DFT results

* Cl2HgSb2Se2 in C2/m, #12, +1.6% biaxial strain in the (001) plane: PET-OMAD-S+D3(BJ) (machine-learned potential) volume 25.6 Å³ per atom